First-principles data

the reaction Al(dmap)I* → AlI* + dmap* on Al-terminated θ-CuAl2(001), dmap: 1-dimethylamino-2-propoxide | optB88-vdW//rev-vdW-DF2 (remark: this method puts whole depositions too far uphill) | surface reaction energy ΔE, each adsorbate in its own cell 0.37 eV
gas-phase dissociative electron attachment e⁻ + SiH2Et2 → SiH2Et + C2H5⁻ | PBE0-D3(BJ)//ωB97X-D3(BJ) (remark: not checked against measurements) | 0 K thermochemical threshold energy 3.86 eV
single O$_2$ molecule on pristine unsupported hexagonal BL SiO$_2$, in its well within the opening | r2SCAN+rVV10 | pore dilation (average lateral displacement of the closest sheet atoms away from the guest species) 0.01 angstrom | maximal single-atom displacement in the host sheet 0.02 angstrom | total spin magnetic moment 2 μB
the aqueous equilibrium [CeCl(H2O)7]³⁺ + Cl⁻ ⇌ [CeCl2(H2O)6]²⁺ + H2O | PBE0-D3(BJ)/SMD//B3LYP-D4 with 12 explicit outer waters (remark: the same calculation in ωB97M-V/SMD missed its lab check; the method's mean absolute error on like measurements is 2.2 log units) | log K for binding at 25 °C -0.5
In-Ga-Zn oxide (amorphous, 5:1:6 metal atomic ratio), O atom (bonded to 2 In and 1 Ga at 1.87 to 2.21 Å), defect-free, melt-quenched sample 1 | r2SCAN meta-GGA (remark: such values missed their lab check; a learned potential made the glass; the sign means little, as η is near 1) | oxygen-17 quadrupolar coupling C_Q 2.23 MHz | asymmetry parameter of the nuclear quadrupole interaction 0.96
H-terminated Si(001)-(2×1), band of the Si-H stretch of SiH bonded to two Si (one mode per cell) at the reacting site after the step H* + H* → H2(g) (with both atoms from the first of two neighbouring top atoms that aren't dimerised (SiH-H and SiH-H); each site atom also has an outer H), cell area 2.4 nm² | r2SCAN+rVV10 (remark: the product may have lower forms) | harmonic normal-mode frequency 2166 cm⁻¹ | anharmonic wavenumber estimated from a Morse potential 2086 cm⁻¹ | vibrational wavenumber in the harmonic approximation with hydrogen exchanged for deuterium 1558 cm⁻¹
Ta(HI)NI$_2$ adsorbed on the N-terminated (10-11) surface of ε-TaN | rev-vdW-DF2 (remark: some starts fell apart, so it may be short-lived) | nearest surface N distance from adsorbate Ta 2.02 angstrom | shortest Ta-Ta bond length at the adsorbate/surface interface 2.92 angstrom | nearest surface Ta distance from adsorbate I 2.86 angstrom | nearest surface Ta distance from adsorbate N 2.10 angstrom | maximum Ta-I bond length within the adsorbate 2.95 angstrom | length of the I–H bond in the adsorbed state 1.67 angstrom
amorphous indium-zinc oxide (1:5 In:Zn), O atom (bonded to 1 In and 3 Zn at 2.00 to 2.08 Å), defect-free, melt-quenched sample 2 | r2SCAN with semicore states (remark: such values missed their lab check; a learned potential made the glass) | oxygen-17 quadrupolar coupling C_Q 1.61 MHz
an isolated pair of neutral H and Au atoms, lowest electronic state found, relative to the separate atoms | scalar-relativistic Hartree-Fock (remark: not checked against measurements) | interaction energy at a separation of 0.07 Å 8519.9 eV | interaction energy at a separation of 0.1 Å 4845.3 eV | interaction energy at a separation of 0.125 Å 3307.4 eV | interaction energy at a separation of 0.15 Å 2358.1 eV | interaction energy at a separation of 0.2 Å 1306.8 eV | interaction energy at a separation of 0.25 Å 798.5 eV
V_OH defect (one H inside an O vacancy) in amorphous InGaZnO$_4$, q = +1, H–In = 1.78 and 2.03 Å, nearest O at 2.47 Å from H | r2SCAN meta-GGA (remark: a learned potential made the glass; this method's wavenumbers just missed their lab check) | maximum harmonic vibrational wavenumber of H 1691 cm⁻¹ | Bader charge of H -0.45 e
tantalum(IV) carbide (Fm-3m), point defect F$_{\mathrm{i}}$, energetically most favorable site, F dislodges C and takes its place, 6 Ta and 4 C around F, host C moved off regular sites, for HF decomposing to dissolved F and free H$_2$ | PBEsol on rescaled r2SCAN geometries (remark: not checked against measurements) | solution energy E$_{sol}$ excluding zero-point energy 5.68 eV | ΔE$_{sol}$ (with r2SCAN ZPE correction) 5.62 eV
amorphous Al2O3 with 7.2 OH per nm², carrying the product of O-H* + RuO4 → O-RuO3(OH)*, H2 adsorbed, 1.11 nm² supercell | transition-state theory on rev-vdW-DF2//r2SCAN+rVV10 (remark: not checked against measurements; one patch of a glass that a learned potential made; the slab has a lower form) | Arrhenius activation energy for molecular desorption (250 °C) 0.02 eV | log10 k$_{des}$ (k$_{des}$ in s⁻¹) for desorption of the intact molecule at 150 °C 12.8 | log10 k$_{des}$ (k$_{des}$ in s⁻¹) for desorption of the intact molecule at 250 °C 12.9 | log10 k$_{des}$ (k$_{des}$ in s⁻¹) for desorption of the intact molecule at 350 °C 12.9 | log10 k$_{des}$ (k$_{des}$ in s⁻¹) for desorption of the intact molecule at 450 °C 12.9
bare Mo(110) surface, B atom (in BH2; bonded to 2 H, and to 4 Mo of the surface) of the adsorbed product of the step BH3 → BH2* + H*, 0.89 nm⁻² coverage | r2SCAN ΔSCF on r2SCAN+rVV10 geometries (remark: not checked against measurements; the product may have lower forms) | XPS chemical shift of B 1s vs. B bonded to 3 H in BH$_3$(g) (adsorbate-free surface work function added) -5.12 eV | initial-state B 1s binding energy shift (vs. B bound to 3 H in gaseous BH$_3$, work function of the adsorbate-free surface added) 0.24 eV | relaxation contribution to the B 1s chemical shift relative to B bonded to 3 H in the free BH$_3$ molecule, after addition of the adsorbate-free substrate's work function -5.36 eV
wurtzite Al$_{0.75}$Sc$_{0.25}$N doped with Si (6.25% of cation sites), charge-compensated by cation vacancies (2.08% of cation sites), (0001) epitaxial film, +3% biaxial strain, alloy modeled by one Al$_{32}$Sc$_{12}$Si$_3$N$_{48}$ SQS | DFT-LDA (remark: not checked against measurements) | unit-cell dimension a 3.290 angstrom | c-axis lattice constant 4.734 angstrom
gaseous SnBr3I, name: tribromoiodotin | ωB97X-D3(BJ) | centre-to-ligand Sn–Br distance 2.428 angstrom | Sn-I internuclear distance 2.601 angstrom | narrowest Br–Sn–Br angle 108 deg | maximum Br-Sn-Br angle 109 deg | smallest Br–Sn–I bond angle 110 deg | widest Br–Sn–I angle 111 deg
Rh(OH) + O channel of gas-phase RhO(OH) dissociation | r2SCAN-D4//ωB97X-D3(BJ) (remark: not checked against measurements) | D_0 4.64 eV
monoclinic hafnium(IV) oxide (P2$_1$/c), O$_{\mathrm{i}}$–Si$_{\mathrm{Hf}}$ complex, charge +1, spin 1/2, about C1 symmetry, nucleus: O with 4 Hf at 2.12 to 2.24 Å, 3.58 Å from the atom with the most spin | HSE06 hybrid DFT | net p-electron spin within the atom's projector augmented-wave sphere 0.015 electrons
(0001) surface of β-Si$_3$N$_4$ terminated by NH$_2$ (6.0 nm⁻²) and NH (6.0 nm⁻²), etch step (*N)2(*NH)Zr(NH2) + HF(g) → (*N)2(*NH)ZrF + NH3(g) (HF replacing NH2; Zr in place of the reacting Si atom; the site also has a dative bond to *NH), 1.50 nm² surface cell | r2SCAN+rVV10 (remark: the saddle covers only a later part of the step; the saddle may be that of another motion; charges from the smooth valence density) | AIM atomic charge of the reacting Zr at the TS geometry 2.49 e | AIM atomic charge of the reacting N at the TS geometry -1.32 e | AIM atomic charge of the reacting F at the TS geometry -0.78 e | AIM atomic charge of the reacting H at the TS geometry 0.49 e
AlN(0001), with NH2 on three in four of the top Al atoms and NH3 on the rest, carrying the product of Mo(CO)6 → Mo(CO)5* + CO, reaction Mo(CO)5* + H2 → Mo(CO)5(H2) (which leaves the surface), 1.00 nm² cell, gas at 10 Pa | transition-state theory on HSE06-D3(BJ)//r2SCAN+rVV10 (remark: not checked against measurements; the polar slab has an unscreened field) | activation energy for reaction out of the adsorbed state from the Arrhenius equation at 250 °C 0.96 eV | log10 of the rate constant from the adsorbed state in s⁻¹ at 250 °C 2.1 | log10 of the reverse rate constant in s⁻¹ at 250 °C 8.4 | log10 of the reaction probability per impingement at T = 250 °C -9.8
vapor-phase ligand metathesis of Ti(CH$_3$)Cl$_3$ with Si$_2$H$_6$ giving TiHCl$_3$ and CH$_3$SiH$_2$SiH$_3$ | ωB97M-V//ωB97X-D3(BJ) (remark: not checked against measurements) | activation enthalpy ΔH‡ at 298 K for the singlet pathway from isolated reactants 121.4 kJ mol⁻¹
gaseous IrO⁻, triplet, anion of: iridium monoxide | PBE0-D3(BJ)//ωB97X-D3(BJ) (remark: the singlet is spin-contaminated, so the true gap is probably about twice this) | electronic energy of the singlet state with respect to the triplet state 0.31 eV
As in place of one Co atom 0.1 Å below the Co/Si-terminated CoSi(100) surface | rev-vdW-DF2 (remark: this method missed its lab check on pure metals; the clean slab may be magnetic; metastable, as the impurity lies lower away from the site) | incorporation energy of As in place of Co (As supplied by gaseous AsH$_3$ minus 3/2 H$_2$, removed atom added to the ferromagnetic Co crystal) -0.46 eV
Al at the Σ9 (221)[1-10] symmetric tilt grain boundary in fcc Ir, substituting for Ir, 4.51 solute atoms per nm² | LAK + Landauer transport (remark: the same calculation in r2SCAN missed its lab check on pure metals' clean boundaries; may not be converged) | ΔRA relative to the clean boundary 0.358 fΩ m² | area-normalized resistance 1.03 fΩ m² | average reflection probability R 66.5 % | specific Landauer conductance (per unit area) 0.6445 ×10¹⁵ S/m²
second intermediate in the aqueous cleavage of the Y-O bond of Y(OH)2(H2O)-OSi(OH)3 (a cluster model of a silicate of Y) by H3PO4, 3 further explicit waters, etchant at 1 mol/L, a path on which the metal first binds the new group; at this point: with the bond whole and a new group other than water on the metal | B3LYP-D4/C-PCM | r(Y–O_leaving) 2.435 angstrom